Computed values

CaIn3Bi2 in C2/c by r²SCAN+rVV10 -> density of states at the Fermi level 0.32 per eV per atom
tetragonal NiScP2 in P4/nmm, tetragonal by r²SCAN -> density of states at the Fermi level 0.63 per eV per atom
trigonal La2AsBr2 in P-3m1, trigonal by r²SCAN+rVV10 -> density of states at the Fermi level 0.34 per eV per atom
rhombohedral AgNaCl3 in R-3c, rhombohedral by r²SCAN -> density of states at the Fermi level 0.33 per eV per atom
La2Au3Al4Si2 in Cmmm by r²SCAN -> density of states at the Fermi level 0.34 per eV per atom
CaUP2 in R-3m by r²SCAN -> density of states at the Fermi level 0.56 per eV per atom
hexagonal InCo4Sc in P63mc, hexagonal by r²SCAN -> density of states at the Fermi level 0.99 per eV per atom
Sr2Pt3AuBi4 in P-4m2 by r²SCAN+rVV10 -> density of states at the Fermi level 0.37 per eV per atom